Computed values

Formula & Space group & Functional & Colour CIELAB (L*) & Colour CIELAB (a*) & Colour CIELAB (b*) & Colour CIELAB (C*) \\
\hline
Sc4CuZn2Ga & R-3m & r2SCAN meta-GGA & 74 & 2 & 2 & 3 \\
Mg4AgIn3 & P4/mmm & r2SCAN meta-GGA & 94 & 0.00 & 5 & 5 \\
Ca3Pd2In9 & Immm & r2SCAN meta-GGA & 82 & 2 & 0.00 & 2 \\
Sc6As3P2S & C2/m & r2SCAN meta-GGA & 69 & -2 & 3 & 3 \\
Ca2Pt4CuSi3 & P-4m2 & r2SCAN meta-GGA & 79 & -1 & 8 & 8 \\
Y4Ru3Pt & P4/mmm & r2SCAN meta-GGA & 73 & 3 & 8 & 8 \\
CrIr5P & P4/mmm & r2SCAN meta-GGA & 80 & 6 & 0.00 & 6 \\
LaNiRhSi2 & I-4m2 & r2SCAN meta-GGA & 71 & 0.00 & -1 & 1 \\